Compound  Case  Theory  Remark  Result
the aqueous cleavage of the Si-Si bond of SiH(SiH3)2-SiH3 (a cluster model of silicon) by OH⁻  3 further explicit waters, etchant at 1 mol/L, associative path  ωB97M-V/SMD//B3LYP-D4  this method missed its lab check  activation free energy at 25 °C (largest rise from the reactants or any earlier minimum) 63.8 kJ mol⁻¹; log10 of the per-bond transition state theory rate in s⁻¹ at 25 °C in 1 M etchant 1.6; log_10 of the per-bond second-order Eyring rate constant (M⁻¹ s⁻¹) at 25 °C in the dilute limit 1.6
aqueous cleavage of the Si-O bond of Si(OH)-O at a corner of the prism Si6O9, on the edge between its two triangles, whose other corners bear H (a cluster model of SiO2) by H3PO4  3 extra explicit H2O, [etchant] = 1 M, associative alternative to the lowest pathway found  ωB97M-V/C-PCM//B3LYP-D4  this method missed its lab check  activation free energy at 25 °C (largest rise from the reactants or any earlier minimum) 95.9 kJ mol⁻¹
the aqueous cleavage of the Si-C bond of Si(OH)3-CH2CH2SiH3 (a cluster model of SiC or SiCO) by HF  3 further explicit waters, etchant at 1 mol/L, a second alternative to the lowest path found, dissociative path  r2SCAN-D4/SMD//B3LYP-D4  this method missed its lab check  activation free energy at 25 °C (largest rise from the reactants or any earlier minimum) 160.8 kJ mol⁻¹
Si-O bond breaking by HF₂⁻(aq) in SiO₂ modeled as a Si(OSiH₃)F₂-OSiH₃ cluster  3 added explicit waters, c(etchant) = 1 mol/L, along the associative path  ωB97M-V/SMD//B3LYP-D4  this method missed its lab check  activation free energy at 25 °C (largest rise from the reactants or any earlier minimum) 23.1 kJ mol⁻¹; log10 of the per-bond transition state theory rate in s⁻¹ at 25 °C in 1 M etchant 8.8; log_10 of the per-bond second-order Eyring rate constant (M⁻¹ s⁻¹) at 25 °C in the dilute limit 8.8
rupture of the silicon–carbon bond of the low-k organosilicate model compound Si(OSiH₃)₃-CH₃ by the combined action of HF and H₃O⁺ in an aqueous medium  3 additional explicit water molecules, 1 M preassociated etchant, associative pathway  ωB97M-V/C-PCM//B3LYP-D4  this method missed its lab check  activation free energy at 25 °C (largest rise from the reactants or any earlier minimum) 183.7 kJ mol⁻¹; log10 of the Eyring rate constant per bond (s⁻¹) at 25 °C and 1 M preassociated etchant -19.4
the aqueous cleavage of the Ge-Si bond of GeH2(SiH3)-SiH3 (a cluster model of SiGe) by water (helped by NH3)  3 further explicit waters, etchant at 1 mol/L, direct path with no adduct  LC-ωPBE-D3(BJ)/SMD//B3LYP-D4  this method missed its lab check; ωB97M-V's barriers for Ge and SiGe are far above those from measured etch rates  activation free energy at 25 °C (largest rise from the reactants or any earlier minimum) 162.6 kJ mol⁻¹; log10 of the per-bond transition state theory rate in s⁻¹ at 25 °C in 1 M etchant -15.7
aqueous cleavage of the Si-N bond of Si(OPO(OH)2)(OH)2-NHSiH3 (a cluster model of nitride in phosphoric acid) by F⁻  3 added explicit waters, c(etchant) = 1 mol/L, along the associative path  r2SCAN-D4/SMD//B3LYP-D4  this method missed its lab check; ωB97M-V's Si-N barriers are far below those from measured etch rates  activation free energy at 25 °C (largest rise from the reactants or any earlier minimum) 30.3 kJ mol⁻¹; log10 of the per-bond transition state theory rate in s⁻¹ at 25 °C in 1 M etchant 7.5
the aqueous cleavage of the Si-N bond of Si(OH)3-N(SiH3)2 (a cluster model of silicon nitride) by water (helped by H3PO4)  3 further explicit waters, etchant at 1 mol/L, associative path  LC-ωPBE-D3(BJ)/SMD//B3LYP-D4  this method missed its lab check; ωB97M-V's Si-N barriers are far below those from measured etch rates  activation free energy at 25 °C (largest rise from the reactants or any earlier minimum) 79.0 kJ mol⁻¹; log10 of the per-bond transition state theory rate in s⁻¹ at 25 °C in 1 M etchant -1.0
aqueous cleavage of the Ge-N bond of Ge(OH)3-NHGeH3 (a cluster model of germanium oxynitride) by HF  3 added explicit waters, c(etchant) = 1 mol/L, along the associative path  ωB97M-V/SMD//B3LYP-D4  this method missed its lab check  activation free energy at 25 °C (largest rise from the reactants or any earlier minimum) 41.6 kJ mol⁻¹; log10 of the per-bond transition state theory rate in s⁻¹ at 25 °C in 1 M etchant 5.5
aqueous reaction HfF₃-OSi(OH)₃ + F⁻ (Hf–O cleavage, Hf silicate cluster model)  3 added explicit waters, c(etchant) = 1 mol/L, via initial addition of the new group to the metal  ωB97M-V/SMD//B3LYP-D4  this method missed its lab check; rough, as its top isn't a saddle; the metal has fewer neighbors than in many solids, so may react far more easily than its film; the metal may hold too few waters; ωB97M-V's barriers on metals are below measured ones; forms with a further bridge, which can be much lower, were left out  activation free energy at 25 °C (largest rise from the reactants or any earlier minimum) 60.2 kJ mol⁻¹; log10 of the per-bond transition state theory rate in s⁻¹ at 25 °C in 1 M etchant 2.2
aqueous cleavage of the As-O bond of As(OH)2-OAs(OH)2 (a cluster model of the native oxide of a III-V compound of As) by H2O2 (keeping its O-O bond)  adduct-free direct pathway, 1 M etchant, 3 added explicit waters  ωB97M-V/SMD//B3LYP-D4  this method missed its lab check; a lower path may exist  activation free energy at 25 °C (largest rise from the reactants or any earlier minimum) 88.5 kJ mol⁻¹; log10 of the per-bond transition state theory rate in s⁻¹ at 25 °C in 1 M etchant -2.7; log_10 of the per-bond second-order Eyring rate constant (M⁻¹ s⁻¹) at 25 °C in the dilute limit -2.7
aqueous-phase scission of the Si-C linkage by HF in the Si(OSiH₃)₂(OH)-CH₃ cluster representing a low-κ SiCOH dielectric  3 added explicit waters, c(etchant) = 1 mol/L, along the associative path  LC-ωPBE-D3(BJ)/SMD//B3LYP-D4  this method missed its lab check  activation free energy at 25 °C (largest rise from the reactants or any earlier minimum) 174.4 kJ mol⁻¹; log10 of the per-bond transition state theory rate in s⁻¹ at 25 °C in 1 M etchant -17.8
aqueous cleavage of the B-O bond of B(OH)2-OPO(OH)2 (a cluster model of borophosphosilicate glass) by HF  3 added explicit waters, c(etchant) = 1 mol/L, along the associative path  DLPNO-CCSD(T)/CBS//B3LYP-D4 plus ωB97M-V/SMD solvation  this method missed its lab check  activation free energy at 25 °C (largest rise from the reactants or any earlier minimum) 40.1 kJ mol⁻¹; log10 of the per-bond transition state theory rate in s⁻¹ at 25 °C in 1 M etchant 5.8
the aqueous cleavage of the Si-N bond of Si(OH)3-NH2 (a cluster model of silicon nitride) by water (helped by acetic acid)  3 further explicit waters, etchant at 1 mol/L, associative path  ωB97M-V/SMD//B3LYP-D4  this method missed its lab check; ωB97M-V's Si-N barriers are far below those from measured etch rates  activation free energy at 25 °C (largest rise from the reactants or any earlier minimum) 17.6 kJ mol⁻¹; log10 of the per-bond transition state theory rate in s⁻¹ at 25 °C in 1 M etchant 9.7; log_10 of the per-bond second-order Eyring rate constant (M⁻¹ s⁻¹) at 25 °C in the dilute limit 9.7
aqueous-phase peroxyacetic acid oxidation of the Si-H bond in a Si(GeH₃)(SiH₃)(OH)-H cluster representing SiGe  explicit solvation by 3 extra waters, 1 molar etchant, oxidation in more than one elementary step  ωB97M-V/SMD//B3LYP-D4  this method missed its lab check  activation free energy at 25 °C (largest rise from the reactants or any earlier minimum) 101.9 kJ mol⁻¹; log10 of the per-bond transition state theory rate in s⁻¹ at 25 °C in 1 M etchant -5.1; log_10 of the per-bond second-order Eyring rate constant (M⁻¹ s⁻¹) at 25 °C in the dilute limit -5.1
the aqueous cleavage of the Ge-Ge bond of GeH(GeH3)(OH)-GeH3 (a cluster model of germanium) by HF2⁻  3 further explicit waters, etchant at 1 mol/L, an alternative to the lowest path found, associative path  ωB97M-V/C-PCM//B3LYP-D4  this method missed its lab check; rough, as a constrained structure stands in for a saddle; ωB97M-V's barriers for Ge and SiGe are far above those from measured etch rates  activation free energy at 25 °C (largest rise from the reactants or any earlier minimum) 121.1 kJ mol⁻¹
the aqueous cleavage of the Si-O bond of Si(NH2)(OH)2-OSiH3 (a cluster model of silicon oxynitride) by HF with H3O⁺  3 further explicit waters, etchant at 1 mol/L, its parts already together, associative path  PBE0-D3(BJ)/SMD//B3LYP-D4  this method missed its lab check; probably overstates the barrier, as another protonated group would leave first  activation free energy at 25 °C (largest rise from the reactants or any earlier minimum) 50.5 kJ mol⁻¹; log10 of the Eyring rate constant per bond (s⁻¹) at 25 °C and 1 M preassociated etchant 4.0
Si–O bond-breaking step in the wet etching of SiO₂ (modeled by the Si(OH)₃-OSi(OH)₃ cluster) by aqueous HF with acetic acid  3 more waters included explicitly, 1 mol dm⁻³ etchant with its components already associated, proceeds associatively, not by the lowest path found  ωB97M-V/SMD//B3LYP-D4  this method missed its lab check  activation free energy at 25 °C (largest rise from the reactants or any earlier minimum) 48.8 kJ mol⁻¹
aqueous cleavage of the B-O bond of [B(OH)F2-OSiH3]⁻ (a cluster model of borosilicate glass) by F⁻  plus 3 explicit H2O, etchant conc. 1 M, proceeding directly with no adduct on a path other than the lowest found  r2SCAN-D4/SMD//B3LYP-D4  this method missed its lab check; continuum solvation is poor at so high a charge  activation free energy at 25 °C (largest rise from the reactants or any earlier minimum) 141.1 kJ mol⁻¹
acetic acid-induced Si–O scission in Si(OH)₃-OSiH₃ (a cluster mimicking SiO₂) in aqueous medium  3 added explicit waters, c(etchant) = 1 mol/L, along the associative path  ωB97M-V/SMD//B3LYP-D4  this method missed its lab check  activation free energy at 25 °C (largest rise from the reactants or any earlier minimum) 79.2 kJ mol⁻¹; log10 of the per-bond transition state theory rate in s⁻¹ at 25 °C in 1 M etchant -1.1; log_10 of the per-bond second-order Eyring rate constant (M⁻¹ s⁻¹) at 25 °C in the dilute limit -1.1
In–O bond cleavage in the In silicate cluster model [In(OH)₃-OSi(OH)₃]⁻ by OH⁻ in aqueous solution  hydrolysis in 1 M etchant with 3 extra explicit solvent waters  LC-ωPBE-D3(BJ)/SMD//B3LYP-D4  this method missed its lab check; continuum solvation is poor at so high a charge; the metal has fewer neighbors than in many solids, so may react far more easily than its film; the metal may hold too few waters; ωB97M-V's barriers on metals are below measured ones; forms with a further bridge, which can be much lower, were left out  activation free energy at 25 °C (largest rise from the reactants or any earlier minimum) 33.3 kJ mol⁻¹; log10 of the per-bond transition state theory rate in s⁻¹ at 25 °C in 1 M etchant 7.0
Si–C bond cleavage in the low-k organosilicate cluster model SiF₃–CH₃ by F⁻ with NH₄⁺ in aqueous solution  3 more waters included explicitly, 1 mol dm⁻³ etchant with its components already associated, proceeds associatively, not by the lowest path found  ωB97M-V/C-PCM//B3LYP-D4  this method missed its lab check  activation free energy at 25 °C (largest rise from the reactants or any earlier minimum) 129.8 kJ mol⁻¹
aqueous cleavage of the Si-O bond of Si(OH)2-O in the ring Si(OH)2O(Si(OH)2O)2 (a cluster model of strained SiO2) by HF with H3O⁺  3 additional explicit water molecules, 1 M preassociated etchant, associative pathway  PBE0-D3(BJ)/SMD//B3LYP-D4  this method missed its lab check  activation free energy at 25 °C (largest rise from the reactants or any earlier minimum) 49.9 kJ mol⁻¹; log10 of the Eyring rate constant per bond (s⁻¹) at 25 °C and 1 M preassociated etchant 4.1
the aqueous cleavage of the Si-H bond of Si(OSiH3)(SiH3)(OH)-H (a cluster model of silicon with oxygen) by F⁻  3 further explicit waters, etchant at 1 mol/L, associative path  ωB97M-V/C-PCM//B3LYP-D4  this method missed its lab check  activation free energy at 25 °C (largest rise from the reactants or any earlier minimum) 59.2 kJ mol⁻¹; log10 of the per-bond transition state theory rate in s⁻¹ at 25 °C in 1 M etchant 2.4
aqueous cleavage of the Si-O bond of Si(OH)3-OCH3 (a cluster model of deposited SiO2) by water  extra explicit H2O: 3, medium: pure water, path: associative, not the lowest found  ωB97M-V/SMD//B3LYP-D4  this method missed its lab check  activation free energy at 25 °C (largest rise from the reactants or any earlier minimum) 90.5 kJ mol⁻¹
aqueous cleavage of the Ge-S bond of Ge(OH)3-SGeH3 (a cluster model of sulfur-passivated germanium) by F⁻  3 added explicit waters, c(etchant) = 1 mol/L, along the associative path  ωB97M-V/C-PCM//B3LYP-D4  this method missed its lab check  activation free energy at 25 °C (largest rise from the reactants or any earlier minimum) 26.2 kJ mol⁻¹; log10 of the per-bond transition state theory rate in s⁻¹ at 25 °C in 1 M etchant 8.2
aqueous cleavage of the Al-O bond of [Al(OH)3-OSi(OH)3]⁻ (a cluster model of a silicate of Al) by H2O2 (keeping its O-O bond)  3 additional explicit water molecules, 1 M etchant, alternative to the lowest pathway found, incoming group binds to the metal first  PBE0-D3(BJ)/SMD//B3LYP-D4  this method missed its lab check; the metal has fewer neighbors than in many solids, so may react far more easily than its film; the metal may hold too few waters; ωB97M-V's barriers on metals are below measured ones; forms with a further bridge, which can be much lower, were left out  activation free energy at 25 °C (largest rise from the reactants or any earlier minimum) 81.9 kJ mol⁻¹
Si–Si bond rupture in aqueous medium with F⁻ as the etching species (silicon represented by the cluster Si(SiH₃)₂(OH)–SiH₃)  4 extra explicit H2O, [etchant] = 1 M, associative alternative to the lowest pathway found  ωB97M-V/SMD//B3LYP-D4  this method missed its lab check  activation free energy at 25 °C (largest rise from the reactants or any earlier minimum) 68.8 kJ mol⁻¹
Si-O bond breaking by H₂PO₄⁻(aq) in SiO₂ modeled as a Si(OH)₃-OSiH₃ cluster  3 added explicit waters, c(etchant) = 1 mol/L, along the associative path  LC-ωPBE-D3(BJ)/SMD//B3LYP-D4  this method missed its lab check  activation free energy at 25 °C (largest rise from the reactants or any earlier minimum) 64.2 kJ mol⁻¹; log10 of the per-bond transition state theory rate in s⁻¹ at 25 °C in 1 M etchant 1.5
the aqueous cleavage of the Ge-O bond of Ge(OH)3-OH by HF with H3O⁺  3 further explicit waters, etchant at 1 mol/L, its parts already together, associative path  r2SCAN-D4/SMD//B3LYP-D4  this method missed its lab check  activation free energy at 25 °C (largest rise from the reactants or any earlier minimum) 29.4 kJ mol⁻¹; log10 of the Eyring rate constant per bond (s⁻¹) at 25 °C and 1 M preassociated etchant 7.7
aqueous cleavage of the B-O bond of [B(OH)2F-OSiH3]⁻ (a cluster model of borosilicate glass) by H3PO4  reactants plus 3 explicit H2O, etchant conc. 1 M, dissociative mechanism  PBE0-D3(BJ)/SMD//B3LYP-D4  this method missed its lab check  activation free energy at 25 °C (largest rise from the reactants or any earlier minimum) 36.5 kJ mol⁻¹; log10 of the per-bond transition state theory rate in s⁻¹ at 25 °C in 1 M etchant 6.4
aqueous oxidation of the Si-Si bond of SiH2-SiH2 in the ring SiH2(SiH2)3 (a cluster model of amorphous silicon) by H2O2  etchant conc. 1 M, single-step oxidation, 3 added explicit H₂O  PBE0-D3(BJ)/SMD//B3LYP-D4  this method missed its lab check  activation free energy at 25 °C (largest rise from the reactants or any earlier minimum) 99.4 kJ mol⁻¹; log10 of the per-bond transition state theory rate in s⁻¹ at 25 °C in 1 M etchant -4.6